DFT results

compound & case & theory & remark & result \\
\hline
amorphous In-Zn oxide (In:Zn = 2:1) & O atom (bonded to 4 In; 2.46 Å from the defect) at an O vacancy holding one H (charge -1; as H on metal; the missing O was bonded to 3 In and 1 Zn; nearest metals Zn at 1.8 Å, In at 1.8 Å, In at 2.2 Å, Zn at 2.9 Å and In at 3.2 Å) & r2SCAN & such values missed their lab check; a learned potential made the glass; it may ionize in a larger cell; metals trap two of the electrons, and in HSE06 such forms are almost never as stable as charge +1 & oxygen-17 quadrupolar coupling C_Q 2.78 MHz; asymmetry parameter η of the electric field gradient tensor 0.48 \\
non-crystalline In-Zn oxide of metal composition In:Zn = 5:1 & O atom (bonded to 3 In; 3.50 Å from the defect) at an O vacancy holding one H (charge +1; as H on metal; the missing O was bonded to 3 In and 1 Zn; nearest metals In at 2.0 Å, Zn at 2.5 Å, In at 2.6 Å, In at 2.8 Å and In at 3.0 Å) & HSE06 on r2SCAN geometries & such values missed their lab check; a learned potential made the glass & oxygen-17 quadrupolar coupling C_Q 4.16 MHz \\